First-principles data

| Crystal | Case | Method | Ionization energy [eV] |
|---|---|---|---|
| gold monobromide (AuBr) | 2D sheet, both in-plane lattice constants changed by +1% | r2SCAN | 5.57 |